DFT results

DFT-r2SCAN gives the (311) surface of Ti2Ir6B [Fm-3m] a WF of 4.74 eV.

DFT-r2SCAN gives the (10-10) facet of Er3CuAl3Si2 [#189] a surface energy σ of 1.33 J m-2.

r²SCANh gives NaCu7In8S16 [#82] a calculated density of 4.53 g/cm^3 and an energy above the lowest-energy combination of other phases of 18 meV/atom.

DFT-r2SCAN gives the (10-1) facet of CuAl(SO4)2 [#12] a surface energy σ of 0.40 J m-2.

DFT-PBEsol predicts that MgZr2N [#166] has a computed Eg of 0.00 eV.

r²SCAN+rVV10 predicts that PbSn4Te5 [#139] has a computed Eg of 0.24 eV.

r²SCAN, against HSE06's band edges predicts that a Zn_{i} center in Ga3AlP4 [#121] has an EC − ED of 0.59 eV and a deepest defect level measured from the nearest band edge of 1.04 eV.

r²SCANh gives Ca7SnSi8Te8O48 [#149] a computed Eg of 3.25 eV.

DFT-r2SCAN predicts that nickel aluminum oxide spinel has a bulk elastic modulus of 211 GPa.

RPBE gives Nb2Ni5 [#72] an E_ads(H) from RPBE of -0.50 eV, an E_ads(S) from RPBE of -2.26 eV and a RPBE adsorption energy difference E_ads(H) − E_ads(S) of 1.76 eV.

band alignment (HSE06, as a correction to r²SCAN+rVV10) gives the (10-10) surface of BaCdOTe [P63mc] a HER driving force of conduction-band electrons at pH 7 from HSE06 of 1.73 eV, a HSE06 driving force for water oxidation at pH 7 of -0.30 eV and a lesser of the H₂ and O₂ evolution margins in neutral water at the lowest-energy facet with the HSE06 hybrid functional of -0.30 eV.

DD-r²SCANH with spin-orbit coupling gives Ca2BiO2(PO4) [Cmc21] a computed Eg of 5.63 eV.